{"compound": "Pb2AuI7", "space_group": "I2_12_12_1", "method": "DFT-PBE", "atomic volume [Å^3/atom]": 73.1}
{"compound": "RbCo2O3(TeO3)", "space_group": "R3", "method": "r2SCAN+rVV10", "atomic volume [Å^3/atom]": 15.0}
{"compound": "RbInH2", "space_group": "I4/m", "method": "DFT (r2SCAN)", "atomic volume [Å^3/atom]": 29.0}
{"compound": "Li2Ni6B", "space_group": "Fm-3m", "method": "DFT-PBE", "atomic volume [Å^3/atom]": 10.8}
{"compound": "Cs2ThU3O12", "space_group": "R-3m", "method": "DFT (r2SCAN)", "atomic volume [Å^3/atom]": 20.1}
{"compound": "KMgFeH7", "space_group": "R3", "method": "DFT-PBE", "atomic volume [Å^3/atom]": 9.8}
{"compound": "TlFe(SO4)2", "space_group": "C2/m", "method": "r2SCAN+U", "atomic volume [Å^3/atom]": 15.4}
{"compound": "Cs3Se2Cl", "space_group": "P-62m", "method": "HSEsol", "atomic volume [Å^3/atom]": 43.7}
{"compound": "Ag3Au2In5Se10", "space_group": "P1", "method": "r2SCAN+rVV10", "atomic volume [Å^3/atom]": 27.4}
{"compound": "Pb2Sb2Te5", "space_group": "P-3m1", "method": "DFT (r2SCAN)", "atomic volume [Å^3/atom]": 35.4}
{"compound": "MnTiF8", "space_group": "C2/m", "method": "r2SCAN+U", "atomic volume [Å^3/atom]": 12.4}
{"compound": "KSr3SnCl3", "space_group": "Pm-3m", "method": "HSEsol", "atomic volume [Å^3/atom]": 32.2}